scalar-relativistic r2SCAN run on an isolated pair of neutral Sr and Sb atoms, lowest electronic state found, positive if the Sb end is positive finished: dipole moment μ at an interatomic distance of 0.7 Å = -4.48 D, dipole moment μ at an interatomic distance of 0.8 Å = -4.36 D, dipole moment μ at an interatomic distance of 0.9 Å = -4.72 D, dipole moment μ at an interatomic distance of 1 Å = -5.18 D, dipole moment μ at an interatomic distance of 1.1 Å = -5.50 D, dipole moment μ at an interatomic distance of 1.2 Å = -5.61 D
scalar-relativistic r2SCAN run on an isolated pair of neutral Zn and Ga atoms, lowest electronic state found, positive if the Ga end is positive finished: dipole moment μ at an interatomic distance of 2 Å = -0.43 D, dipole moment μ at an interatomic distance of 2.2 Å = -0.43 D, dipole moment μ at an interatomic distance of 2.4 Å = -0.40 D
scalar-relativistic r2SCAN run on neutral Ti atom interacting with a neutral Cd atom in vacuum, lowest-energy state found, μ > 0 for Cd(δ+) polarity finished: dipole moment μ at an interatomic distance of 0.7 Å = -2.99 D, dipole moment μ at an interatomic distance of 0.8 Å = -2.81 D, dipole moment μ at an interatomic distance of 0.9 Å = -3.19 D, dipole moment μ at an interatomic distance of 1 Å = -3.82 D, dipole moment μ at an interatomic distance of 1.1 Å = -4.46 D, dipole moment μ at an interatomic distance of 1.2 Å = -5.07 D
PBE0-D3(BJ) run on gaseous SiH2(NMe2)2 finished: dipole moment = 0.87 D, energy of the highest-lying occupied molecular orbital = -6.24 eV, theoretical HOMO–LUMO gap = 6.02 eV, vibrational zero-point energy = 479.2 kJ mol⁻¹, molar entropy under standard conditions of pressure, 298 K = 412 J/(mol K), harmonic ν̃ of the most intense IR band = 2984 cm^-1
ωB97M-V without VV10//ωB97X-D3(BJ) run on gaseous InHI2, name: hydridodiiodoindium finished: dipole moment = 1.51 D
scalar-relativistic r2SCAN run on neutral C atom interacting with a neutral Cr atom in vacuum, lowest-energy state found, μ > 0 for Cr(δ+) polarity finished: dipole moment μ at an interatomic distance of 0.8 Å = -1.80 D, dipole moment μ at an interatomic distance of 0.9 Å = 0.66 D, dipole moment μ at an interatomic distance of 1 Å = 2.33 D, dipole moment μ at an interatomic distance of 1.1 Å = 3.33 D, dipole moment μ at an interatomic distance of 1.2 Å = 3.70 D, dipole moment μ at an interatomic distance of 1.3 Å = 4.71 D
ωB97M-V without VV10//ωB97X-D3(BJ) run on gaseous RhH(CO)3, name: tricarbonylhydridorhodium finished: dipole moment = 0.82 D
ωB97M-V without VV10//ωB97X-D3(BJ) run on gaseous IrO2(OH), name: hydroxodioxoiridium finished: dipole moment = 1.57 D
scalar-relativistic r2SCAN run on neutral H atom interacting with a neutral O atom in vacuum, lowest-energy state found, μ > 0 for O(δ+) polarity finished: dipole moment μ at an interatomic distance of 0.05 Å = -0.07 D, dipole moment μ at an interatomic distance of 0.07 Å = -0.15 D, dipole moment μ at an interatomic distance of 0.1 Å = -0.31 D, dipole moment μ at an interatomic distance of 0.125 Å = -0.45 D, dipole moment μ at an interatomic distance of 0.15 Å = -0.59 D, dipole moment μ at an interatomic distance of 0.2 Å = -0.82 D
PBE0-D3(BJ) run on gaseous Al(iPr-fmd)3, iPr-fmd: N,N'-diisopropylformamidinato finished: dipole moment = 0.07 D, energy of the highest-lying occupied molecular orbital = -5.50 eV, theoretical HOMO–LUMO gap = 5.30 eV, vibrational zero-point energy = 1714.1 kJ mol⁻¹, molar entropy under standard conditions of pressure, 298 K = 864 J/(mol K), harmonic ν̃ of the most intense IR band = 1666 cm^-1
ωB97X-D3(BJ) run on gaseous Ir(SiH3)2Cp finished: dipole moment = 5.13 D
PBE0-D3(BJ) run on gaseous AlH2(NCO) finished: dipole moment = 2.14 D, energy of the highest-lying occupied molecular orbital = -8.36 eV, theoretical HOMO–LUMO gap = 6.60 eV, vibrational zero-point energy = 70.4 kJ mol⁻¹, molar entropy under standard conditions of pressure, 298 K = 294 J/(mol K), harmonic ν̃ of the most intense IR band = 2393 cm^-1
scalar-relativistic r2SCAN run on neutral V atom interacting with a neutral Ta atom in vacuum, lowest-energy state found, μ > 0 for Ta(δ+) polarity finished: dipole moment μ at an interatomic distance of 1.3 Å = -0.23 D, dipole moment μ at an interatomic distance of 1.4 Å = -0.25 D, dipole moment μ at an interatomic distance of 1.5 Å = -2.17 D, dipole moment μ at an interatomic distance of 1.6 Å = -2.03 D, dipole moment μ at an interatomic distance of 1.8 Å = -1.52 D, dipole moment μ at an interatomic distance of 2 Å = -1.40 D
ωB97M-V without VV10//ωB97X-D3(BJ) run on gaseous ReOCl3, name: trichlorooxorhenium finished: dipole moment = 0.06 D
PBE0-D3(BJ) run on gaseous La(Me-amd)3, Me-amd: N,N'-dimethylacetamidinato finished: dipole moment = 0.05 D, energy of the highest-lying occupied molecular orbital = -5.23 eV, theoretical HOMO–LUMO gap = 4.87 eV, vibrational zero-point energy = 1024.2 kJ mol⁻¹, molar entropy under standard conditions of pressure, 298 K = 794 J/(mol K), harmonic ν̃ of the most intense IR band = 1600 cm^-1
ωB97M-V without VV10//ωB97X-D3(BJ) run on gaseous P(tBu)Cl2, name: (tert-butyl)dichlorophosphine finished: dipole moment = 2.47 D
PBE0-D3(BJ) run on gaseous [InH2Me]2 finished: dipole moment = 0.01 D, energy of the highest-lying occupied molecular orbital = -7.67 eV, theoretical HOMO–LUMO gap = 6.78 eV, vibrational zero-point energy = 255.0 kJ mol⁻¹, molar entropy under standard conditions of pressure, 298 K = 411 J/(mol K), harmonic ν̃ of the most intense IR band = 1185 cm^-1
ωB97X-D3(BJ) run on gaseous Ni(SiH2Cl)Cl(CO)3 (remark: a species has a lower, rearranged form) finished: dipole moment = 3.65 D
PBE0-D3(BJ) run on gaseous Zr(MeCp)(OEt)3 finished: dipole moment = 1.32 D, energy of the highest-lying occupied molecular orbital = -6.64 eV, theoretical HOMO–LUMO gap = 6.41 eV, vibrational zero-point energy = 845.0 kJ mol⁻¹, molar entropy under standard conditions of pressure, 298 K = 638 J/(mol K), harmonic ν̃ of the most intense IR band = 1193 cm^-1
ωB97M-V without VV10//ωB97X-D3(BJ) run on gaseous CBrI, name: bromoiodomethylene finished: dipole moment = 1.24 D
PBE0-D3(BJ) run on gaseous [Lu(OEt)3]2 finished: dipole moment = 0.01 D, energy of the highest-lying occupied molecular orbital = -6.94 eV, theoretical HOMO–LUMO gap = 6.36 eV, vibrational zero-point energy = 1099.5 kJ mol⁻¹, molar entropy under standard conditions of pressure, 298 K = 858 J/(mol K), harmonic ν̃ of the most intense IR band = 1212 cm^-1
scalar-relativistic r2SCAN run on an isolated pair of neutral Cl and Sn atoms, lowest electronic state found, positive if the Sn end is positive finished: dipole moment μ at an interatomic distance of 1.2 Å = -2.17 D, dipole moment μ at an interatomic distance of 1.3 Å = -2.46 D, dipole moment μ at an interatomic distance of 1.4 Å = -2.52 D, dipole moment μ at an interatomic distance of 1.5 Å = -2.36 D, dipole moment μ at an interatomic distance of 1.6 Å = -2.05 D, dipole moment μ at an interatomic distance of 1.8 Å = -1.11 D
PBE0-D3(BJ) run on gaseous SeMe2 finished: dipole moment = 1.46 D, energy of the highest-lying occupied molecular orbital = -6.00 eV, theoretical HOMO–LUMO gap = 5.81 eV, vibrational zero-point energy = 195.4 kJ mol⁻¹, molar entropy under standard conditions of pressure, 298 K = 299 J/(mol K), harmonic ν̃ of the most intense IR band = 3063 cm^-1
PBE0-D3(BJ) run on gaseous Al(NMe2)(OH)2 finished: dipole moment = 1.34 D, energy of the highest-lying occupied molecular orbital = -6.31 eV, theoretical HOMO–LUMO gap = 5.62 eV, vibrational zero-point energy = 288.4 kJ mol⁻¹, molar entropy under standard conditions of pressure, 298 K = 381 J/(mol K), harmonic ν̃ of the most intense IR band = 2979 cm^-1
rev-vdW-DF2 run on gaseous CdCl2, from the crystal with space group R-3m, 1 formula unit per primitive cell finished: dipole moment = 0.00 D, minimum harmonic wave number = 84 cm^-1
rev-vdW-DF2 run on gaseous Zr(C5H5)(NMe2)2Cl, from the crystal with space group P21/c, 4 formula units per primitive cell, hypothetical packing copied from the Ti analogue finished: dipole moment = 3.29 D, mean Zr-Cl bond length = 2.432 Å, mean Zr-N bond length = 2.046 Å, mean Zr-C bond length = 2.538 Å
PBE0-D3(BJ) run on gaseous Zr(NMe2)3(hmds), hmds: bis(trimethylsilyl)amido finished: dipole moment = 1.34 D, energy of the highest-lying occupied molecular orbital = -5.79 eV, theoretical HOMO–LUMO gap = 5.44 eV, vibrational zero-point energy = 1240.8 kJ mol⁻¹, molar entropy under standard conditions of pressure, 298 K = 831 J/(mol K), harmonic ν̃ of the most intense IR band = 881 cm^-1
PBE0-D3(BJ) run on gaseous V(SMe)4 finished: dipole moment = 0.01 D, energy of the highest-lying occupied molecular orbital = -6.55 eV, theoretical HOMO–LUMO gap = 3.86 eV, vibrational zero-point energy = 410.8 kJ mol⁻¹, molar entropy under standard conditions of pressure, 298 K = 546 J/(mol K), harmonic ν̃ of the most intense IR band = 464 cm^-1
ωB97M-V without VV10//ωB97X-D3(BJ) run on gaseous BMe2(iPr), name: isopropyldimethylborane finished: dipole moment = 0.09 D
PBE0-D3(BJ) run on gaseous Pt(CO)3(PEt3) finished: dipole moment = 5.26 D, energy of the highest-lying occupied molecular orbital = -6.14 eV, theoretical HOMO–LUMO gap = 5.71 eV, vibrational zero-point energy = 589.8 kJ mol⁻¹, molar entropy under standard conditions of pressure, 298 K = 601 J/(mol K), harmonic ν̃ of the most intense IR band = 2089 cm^-1
scalar-relativistic r2SCAN run on neutral He atom interacting with a neutral Pt atom in vacuum, lowest-energy state found, μ > 0 for Pt(δ+) polarity finished: dipole moment μ at an interatomic distance of 2.4 Å = -0.56 D, dipole moment μ at an interatomic distance of 2.6 Å = -0.37 D
ωB97M-V without VV10//ωB97X-D3(BJ) run on gaseous (SiMeCl2)2, name: 1,1,2,2-tetrachloro-1,2-dimethyldisilane finished: dipole moment = 0.00 D, static isotropic electronic polarizability α_iso = 19.4 Å³